compound & symmetry & case & method & remark & result & measured \\
\hline
ordered Al$_{2}$S$_{1.5}$Se$_{1.5}$ & P2/m & - & PBE+D3(BJ) & - & formation energy -0.95 eV/atom & - \\
Dy$_{2}$VAu$_{2}$ & P4/mbm & - & GGA-PBE & - & formation energy -0.42 eV/atom & - \\
Mg$_{3}$Cd$_{2}$ZnSe$_{6}$ & P1 & Cm ordered phase, 40% dissimilar pairs & GGA-PBEsol & - & calculated band gap 1.45 eV & - \\
TiSSe & - & freestanding sheet & DFT-LDA & - & formation energy -1.26 eV/atom & - \\
LaAgPb$_{5}$ & P4/mmm & +1.5% equibiaxial strain in (001) & GGA-PBEsol & doubtful & energy relative to the unstrained cell 1.442 meV/atom & - \\
Nb$_{2}$Se$_{3}$ & P2$_{1}$/m & - & GGA-PBE & - & density of states within about 0.2 eV of the Fermi level 0.494 states/eV per atom & - \\
Ga3PAs2 & P3m1 & - & PET-OMAD-S (machine-learned potential) & - & formation energy -0.33 eV/atom & - \\
CdZnSn$_{2}$O$_{6}$ & R3 & - & GGA-PBE & - & lattice constant a 5.478 Å; lattice constant c 14.70 Å; density 6.665 g/cm³; mean distance to the nearest neighbour 2.088 Å; shortest distance from Zn to its first shell of neighbours 2.075 Å; longest distance from Zn to its first shell of neighbours 2.075 Å & - \\
CsInO$_{2}$ & P6$_{3}$/mmc & - & MACE-MPA-0+D3(BJ) (machine-learned potential) & - & volume 17.2 Å³/atom & - \\
Ni$_{5}$CuAl$_{6}$ & Cmmm & - & GGA-PBEsol & - & lattice constant a 4.058 Å; lattice constant b 12.18 Å; lattice constant c 5.781 Å; density 6.033 g/cm³; mean distance to the nearest neighbour 2.475 Å; shortest distance from Cu to its first shell of neighbours 2.505 Å & - \\
Fe$_{4}$Co & R$\bar{3}$m & -2.4% equibiaxial strain in (0001) & rSCAN & doubtful & calculated band gap 0.00 eV & - \\
ordered Hf$_{0.25}$Zr$_{0.75}$Si & Pm & - & SevenNet-0 (machine-learned potential) & without LO-TO splitting & highest zone-center phonon 345 cm-1 & - \\
GeBi$_{2}$Ga$_{2}$Te$_{7}$ & P$\bar{3}$m1 & - & DFT-LDA & - & volume 28.6 Å³/atom & - \\
HfWO4 & Pc & +3% uniaxial strain along [001] & PET-OMat-S (machine-learned potential) & - & volume 11.8 Å³/atom & - \\
CdHgZn$_{2}$S$_{4}$ & P3m1 & pressure: 6 GPa & GGA-PBE & - & lowest optical phonon at the zone centre (negative if imaginary) 15.06 cm⁻¹ & - \\
CuO & P4$_{2}$/mmc & -0.75% equibiaxial strain in (001) & r2SCAN meta-GGA & - & density of states within about 0.2 eV of the Fermi level 0.557 states/eV per atom; mean Fermi velocity 2.939 10⁵ m/s & - \\
D019 YAl$_{3}$ & - & -3.6% equibiaxial strain in (0001) & RPBE & - & lowest optical phonon at the zone centre (negative if imaginary) 133.0 cm⁻¹ & - \\
CaZnO$_{2}$ & C2/m & - & MACE-MPA-0 (machine-learned potential) & without LO-TO splitting & highest zone-center phonon 477 cm-1 & - \\
PbS & Cmcm & on the lattice of SnS & rev-vdW-DF2 & doubtful & calculated smallest direct gap 0.916 eV & unstrained PbS (rocksalt, Fm-3m): smallest direct gap = 0.41 eV (300 K, direct) \\
corundum-type Ga$_{2}$O$_{3}$ & - & - & HSE06@PBE & - & calculated smallest direct gap 4.636 eV & smallest direct gap = 5.32 eV (corundum) \\
GeO2 & C2221 & - & GGA-PBEsol & - & density 3.548 g/cm³; mean distance to the nearest neighbour 1.739 Å; lattice constant a 5.033 Å; lattice constant b 9.019 Å; lattice constant c 8.629 Å; mean distance from the Ge site to its 4 nearest neighbours 1.747 Å & GeO2 (amorphous): density = 3.64 g/cm³ \\
ferruccite (NaBF4) & Cmcm & +3.6% shear strain between [010] and [001] & DFT-LDA & doubtful & hole mass (harmonic mean over directions) 4.667 m_e & - \\
Hf$_{3}$Ge$_{2}$ & P6$_{3}$/mmc & - & GGA-PBE & - & volume 22.6 Å³/atom & - \\
RuCoPd$_{2}$Si$_{8}$ & P4mm & - & GGA-PBEsol & - & volume 14.6 Å³/atom & - \\